Calculated properties

Formula & System & Functional & Remark & Result \\
\hline
H-covered Ge(001)-2×1 & reaction GaCl3(g) + H* → GaCl2* + HCl(g) (exchange with a surface group; the two bonds swap partners) at a surface Sn atom next to Ge, 2.56 nm² supercell & ωB97M-V//r2SCAN+rVV10 & not checked against measurements & adsorption energy before reaction (negative if bound) -0.89 eV; reaction energy (from the separated reactants to the separated products) -0.08 eV; reaction energy (from the separated reactants to the adsorbed products, before desorption) -0.40 eV; desorption energy of the gaseous product 0.32 eV \\
bare InAs(110) & reaction H2O → OH* + H* (dissociative adsorption), 1.57 nm² cell & rev-vdW-DF2//r2SCAN+rVV10 & not checked against measurements & adsorption energy before reaction (negative if bound) -0.72 eV; reaction energy (from the separated reactants to the product) 0.30 eV; reaction energy (from the separated reactants to the product, at the best site found) -0.01 eV \\
fluorine-terminated diamond(100) (2×1), a single F on every dimer atom & etch step F(g) → F (on the site's own C), with the surface's C-C parted (the first reaction of F• near the C-C back bond of (*C)2(*CF)CF), 1.01 nm² supercell & HSE06-D3(BJ)//r2SCAN+rVV10 with a ωB97M-V cluster correction & not checked against measurements & adsorption energy before reaction (negative if bound) -0.01 eV; reaction energy (from the separated reactants to the product) 1.55 eV \\
bare GaAs(110) & etch step NF3(g) → F (on 1 Ga) + NF2 (on 1 As) (NF3 breaking its N-F bond), 1.35 nm² cell & HSE06-D3(BJ)//r2SCAN+rVV10 & not checked against measurements & adsorption energy before reaction (negative if bound) -0.20 eV; reaction energy (from the separated reactants to the product) -1.95 eV \\
(0001)-oriented α-Al2O3 with a hydroxylated surface, 15.3 bridge-bonded OH per nm² & reaction (O)2Al(OiPr)* + H2O → (O)2Al(OH)* + iPrOH (co-reactant's ligand exchange; following O-H* + AlMe2(OiPr) → O-AlMe(OiPr)* + CH4 and then O-H* + O-AlMe(OiPr)* → (O)2Al(OiPr)* + CH4; the grafted Al is bonded to two O and one OH of the surface), 1.37 nm² supercell & HSE06-D3(BJ)//r2SCAN+rVV10 & not checked against measurements & adsorption energy before reaction (negative if bound) -0.73 eV; reaction energy (from the separated reactants to the separated products) 0.20 eV; reaction energy (from the separated reactants to the adsorbed products, before desorption) 0.05 eV; desorption energy of the gaseous product 0.14 eV \\
NH2/NH-terminated β-Si3N4(0001) (6.0 and 6.0 nm⁻², respectively) & reaction N-GaEt2* + N2H4 → N-GaEt(NHNH2)* + C2H6 (co-reactant's ligand exchange; following N-H* + GaEt3 → N-GaEt2* + C2H6; the grafted Ga is bonded to one N and one NH2 of the surface), cell area 1.50 nm² & RPBE//r2SCAN+rVV10 & not checked against measurements & adsorption energy before reaction (negative if bound) -0.07 eV; reaction energy (from the separated reactants to the separated products) -0.61 eV; reaction energy (from the separated reactants to the separated products, at the best site found) -1.06 eV; reaction energy (from the separated reactants to the adsorbed products, before desorption) -0.42 eV; desorption energy of the gaseous product -0.19 eV \\
GaSb(110) clean surface & reaction Ga(CH3)3(g) → Ga(CH3)2* + CH3* (dissociative adsorption; Ga(CH3)2 goes to the Sb atom and CH3 to the Ga atom) at two bonded surface atoms (bare Ga and bare Sb), 1.58 nm² supercell & rev-vdW-DF2//r2SCAN+rVV10 & not checked against measurements & adsorption energy before reaction (negative if bound) -0.68 eV; reaction energy (from the separated reactants to the product) -0.99 eV \\
H-terminated Si(100)-(2×1) (one H per dimer atom) & etch step (*Si)2(*SiH)SiH + I(g) → (*Si)2(*SiH)Si• + HI(g) (I• taking H), cell area 1.18 nm² & r2SCAN+rVV10 & not checked against measurements; the gas has taken charge in one state, which semilocal DFT tends to put too low; without the halogen atom's spin-orbit coupling & adsorption energy before reaction (negative if bound) -0.53 eV \\
F-terminated β-Ga2O3(010) (11.6 F/nm²) & ligand transfer F* + SiF3Cl → Cl* + SiF4, which hands Cl to a top Ga atom (originally bonded to 3 F and 2 O), 1.37 nm² supercell & HSE06-D3(BJ)//r2SCAN+rVV10 & not checked against measurements; the surface is metastable, as it has a lower form & adsorption energy before reaction (negative if bound) -0.78 eV; reaction energy (from the separated reactants to the adsorbed products, before desorption) -0.49 eV \\
hydroxylated rutile SnO2(110), with 4.7 terminal OH and 4.7 bridging OH per nm² & reaction O-SnI3* + H2O → O-SnI2(OH)* + HI (co-reactant's ligand exchange; following O-H* + SnI4 → O-SnI3* + HI; the grafted Sn is bonded to one O and one OH of the surface), cell area 1.29 nm² & HSE06-D3(BJ)//r2SCAN+rVV10 & not checked against measurements; sensitive to the slab's thickness & adsorption energy before reaction (negative if bound) -0.68 eV; reaction energy (from the separated reactants to the separated products) 0.99 eV; reaction energy (from the separated reactants to the separated products, at the best site found) 0.75 eV; reaction energy (from the separated reactants to the adsorbed products, before desorption) 0.61 eV; desorption energy of the gaseous product 0.38 eV \\
bare anatase TiO2 (001) slab & etch step CF4(g) → CF3 (on 1 O and 1 Ti) + F (on 1 Ti), with the surface's Ti-O parted (CF4 breaking its C-F bond), 1.28 nm² supercell & RPBE//r2SCAN+rVV10 & not checked against measurements; the surface is metastable, as it has a lower form & adsorption energy before reaction (negative if bound) 0.27 eV; reaction energy (from the separated reactants to the product) -1.79 eV \\
hydroxylated (111) surface of bixbyite-type In2O3, bearing 3.4 bridging OH groups per square nanometre & reaction O-InMe2* + OH → O-InMe(OH)* + Me (ligand's substitution by a radical; following O-H* + InMe3 → O-InMe2* + CH4; the grafted In is bonded to one O and one OH of the surface), 1.78 nm² supercell & HSE06-D3(BJ)//r2SCAN+rVV10 & not checked against measurements; the surface has already gained unpaired spins & adsorption energy before reaction (negative if bound) -1.01 eV \\
clean Si(001)-2×1, with its top three layers of Ge & reaction SiH4(g) → SiH3* + H* (dissociative adsorption) at the two atoms of one dimer (bare Ge and bare Ge), 2.36 nm² cell & RPBE//r2SCAN+rVV10 & not checked against measurements & adsorption energy before reaction (negative if bound) 0.20 eV; reaction energy (from the separated reactants to the product) -0.74 eV \\
hydroxylated hexagonal-phase La2O3 (0001) (OH coverage = 10.0 nm⁻²) & reaction O-H* + La(iPrCp)3 → O-La(iPrCp)2* + iPrCpH (first ligand exchange), 1.20 nm² supercell & rev-vdW-DF2//r2SCAN+rVV10 & not checked against measurements & adsorption energy before reaction (negative if bound) -1.80 eV; reaction energy (from the separated reactants to the separated products) -0.86 eV; reaction energy (from the separated reactants to the separated products, at the best site found) -1.17 eV; reaction energy (from the separated reactants to the adsorbed products, before desorption) -1.44 eV; desorption energy of the gaseous product 0.58 eV \\
GaN(0001), with OH on three in four of the top Ga atoms and H2O on the rest & reaction O-H* + InMe3 → O-InMe2* + CH4 (first ligand exchange), 1.05 nm² supercell & HSE06-D3(BJ)//r2SCAN+rVV10 & not checked against measurements; other bonds change too; the polar slab has an unscreened field & adsorption energy before reaction (negative if bound) -0.98 eV; reaction energy (from the separated reactants to the separated products) -2.12 eV; reaction energy (from the separated reactants to the adsorbed products, before desorption) -2.31 eV; desorption energy of the gaseous product 0.19 eV \\
OH-terminated α-cristobalite SiO2(101), 4.9 single SiOH/nm² & reaction O-As(OEt)2* + Sb(SiMe3)3 → O-As(OEt)(Sb(SiMe3)2)* + SiMe3(OEt) (ligand swap with a co-reactant; following O-H* + As(OEt)3 → O-As(OEt)2* + EtOH; the grafted As is bonded to one O of the surface), 1.63 nm² supercell & rev-vdW-DF2//r2SCAN+rVV10 & not checked against measurements & adsorption energy before reaction (negative if bound) -0.80 eV; reaction energy (from the separated reactants to the separated products) -0.76 eV; reaction energy (from the separated reactants to the separated products, at the best site found) -0.86 eV; reaction energy (from the separated reactants to the adsorbed products, before desorption) -1.15 eV; desorption energy of the gaseous product 0.39 eV \\
Ge(110)-H surface & reaction SiH3CH3(g) + H* → SiH2CH3* + H2(g) (exchange with a surface group; the two bonds swap partners) at a surface Ge atom, 1.36 nm² supercell & r2SCAN+rVV10 & not checked against measurements & adsorption energy before reaction (negative if bound) -0.19 eV; reaction energy (from the separated reactants to the separated products) -0.28 eV; reaction energy (from the separated reactants to the adsorbed products, before desorption) -0.31 eV; desorption energy of the gaseous product 0.02 eV \\
hydroxylated monoclinic-phase ZrO2(-111) at 2.3 terminal OH, 2.3 bridging OH and 2.3 H2O per nm² & reaction O-H* + Si2Cl6 → O-Si(SiCl3)Cl2* + HCl (first ligand exchange; SiCl3 = trichlorosilyl), cell area 1.33 nm² & rev-vdW-DF2//r2SCAN+rVV10 & not checked against measurements & adsorption energy before reaction (negative if bound) -0.56 eV; reaction energy (from the separated reactants to the separated products, at the best site found) -0.80 eV \\
bare TiO2-terminated tetragonal SrTiO3(001) & etch step PF3(g) → F (on 1 Ti) + PF2 (on 1 O and 1 Ti) (PF3 breaking its P-F bond), 1.21 nm² supercell & RPBE//r2SCAN+rVV10 & not checked against measurements & adsorption energy before reaction (negative if bound) 0.28 eV; reaction energy (from the separated reactants to the product) -1.06 eV \\
surface-fluorinated wurtzite ZnO(10-10), θ(F) = 11.9 nm⁻² & ligand transfer F* + SiF3Cl → Cl* + SiF4, which hands Cl to a top Zn atom (originally bonded to 4 F and 1 O), 1.34 nm² supercell & r2SCAN+rVV10 & not checked against measurements; the surface is metastable, as it has a lower form & adsorption energy before reaction (negative if bound) -0.58 eV; reaction energy (from the separated reactants to the separated products, in the surface's lowest form found) -1.14 eV \\
AlN(0001)-(2×2):H with N adatoms & reaction Ga(C2H5)3(g) + H* → Ga(C2H5)2* + C2H6(g) (exchange with a surface group; the molecule's C atom bonds to the surface group's H atom, and the rest of the molecule stays on the surface) at a surface N adatom, 1.00 nm² supercell & RPBE//r2SCAN+rVV10 & not checked against measurements & adsorption energy before reaction (negative if bound) 0.14 eV; reaction energy (from the separated reactants to the separated products) -0.46 eV; reaction energy (from the separated reactants to the adsorbed products, before desorption) -0.25 eV; desorption energy of the gaseous product -0.22 eV \\
(110) ZnF2 surface & ligand transfer F* + CCl4 → Cl* + CFCl3, which hands Cl to a top Zn atom (originally bonded to 5 F), 1.65 nm² supercell & RPBE//r2SCAN+rVV10 & not checked against measurements & adsorption energy before reaction (negative if bound) 0.40 eV; reaction energy (from the separated reactants to the separated products) -0.30 eV; reaction energy (from the separated reactants to the adsorbed products, before desorption) 0.04 eV; desorption energy of the gaseous product -0.34 eV \\
InP(110) surface without adsorbates & reaction SiH3(NiPr2) → SiH3* + NiPr2* (dissociative adsorption), 1.47 nm² supercell & r2SCAN+rVV10 & not checked against measurements & adsorption energy before reaction (negative if bound) -0.86 eV; reaction energy (from the separated reactants to the product) -0.41 eV; reaction energy (from the separated reactants to the product, at the best site found) -0.48 eV \\
sixfold-coordinated site on ScF3(100) & ligand transfer F* + Hacac → acac* + HF, which hands acac to a top Sc atom (originally bonded to 6 F), 1.62 nm² supercell & r2SCAN+rVV10 & not checked against measurements & adsorption energy before reaction (negative if bound) -1.89 eV; reaction energy (from the separated reactants to the separated products) -0.86 eV; reaction energy (from the separated reactants to the adsorbed products, before desorption) -1.26 eV; desorption energy of the gaseous product 0.40 eV \\
amorphous Si2N2O with 1.7 NH2, 3.4 OH and 3.4 NH per nm² & etch step (*O)Si(OH)3 + H2O(g) → *OH + Si(OH)4(g) (H2O breaking the last Si-O back bond, with a neighbouring group of the surface as the proton's relay; once the site has reacted with 2 H2O), at the Si that starts bonded to O at 1.62, O at 1.63, O at 1.63 and O at 1.68 Å, whose 1.68 Å bond breaks, 1.18 nm² cell & rev-vdW-DF2//r2SCAN+rVV10 & not checked against measurements; one patch of a glass that a learned potential made; one site of one small amorphous model; the surface is metastable, as it has a lower form & adsorption energy before reaction (negative if bound) -0.67 eV \\
bare monoclinic HfO2(-111) & reaction MoF6 → MoF5* + F* (dissociative adsorption), 1.31 nm² supercell & ωB97M-V//r2SCAN+rVV10 & not checked against measurements & adsorption energy before reaction (negative if bound) -2.76 eV \\
bare ruthenium (10-10) facet & etch step SF6(g) → 2 F (each on 2 Ru) + SF4 (on 1 Ru), where the SF4 is held only through its F, with no bond from its S to the surface (SF6 breaking its S-F bond), 0.92 nm² supercell & RPBE//r2SCAN+rVV10 & not checked against measurements; its electronic state is in doubt; r2SCAN+rVV10's magnetism here may be an artefact & adsorption energy before reaction (negative if bound) 0.26 eV; reaction energy (from the separated reactants to the product) -2.48 eV \\
uncovered Pt(111) surface & reaction NH3 → NH2* + H* (dissociative adsorption), 1.07 nm² supercell & rev-vdW-DF2//r2SCAN+rVV10 & not checked against measurements; its electronic state is in doubt & adsorption energy before reaction (negative if bound) -1.14 eV; reaction energy (from the separated reactants to the product) 0.09 eV; reaction energy (from the separated reactants to the product, at the best site found) -0.50 eV \\
InF3(01-12) & ligand transfer F* + Ga(NMe2)3 → NMe2* + GaF(NMe2)2, which hands NMe2 to a top In atom (originally bonded to 6 F), 1.17 nm² cell & rev-vdW-DF2//r2SCAN+rVV10 & not checked against measurements & adsorption energy before reaction (negative if bound) -2.76 eV; reaction energy (from the separated reactants to the adsorbed products, before desorption) -2.00 eV; reaction energy (from the separated reactants to the separated products, in the surface's lowest form found) -0.51 eV \\
(110) MgF2 surface & ligand transfer F* + SiCl3(CH3) → Cl* + SiFCl2(CH3), which hands Cl to a top Mg atom (originally bonded to 5 F), 1.58 nm² supercell & rev-vdW-DF2//r2SCAN+rVV10 & not checked against measurements & adsorption energy before reaction (negative if bound) -0.78 eV; reaction energy (from the separated reactants to the adsorbed products, before desorption) -0.42 eV \\
(-111) surface of β-ZrF4 & ligand transfer F* + B(CH3)3 → CH3* + BF(CH3)2, which hands CH3 to a top Zr atom (originally bonded to 6 F), 1.80 nm² supercell & r2SCAN+rVV10 & not checked against measurements & adsorption energy before reaction (negative if bound) -0.35 eV; reaction energy (from the separated reactants to the separated products) 0.86 eV; reaction energy (from the separated reactants to the adsorbed products, before desorption) 0.35 eV; desorption energy of the gaseous product 0.50 eV \\